{"formula": "hexagonal Th₅Si₃", "sg": "P6₃/mcm", "xc": "r2SCAN, from the Fermi surface", "direction-averaged plasma frequency [eV]": 2.82}
{"formula": "tetragonal Pd₆PbSe₂", "sg": "I4mm", "xc": "r2SCAN meta-GGA", "formation enthalpy [eV atom⁻¹]": -0.27}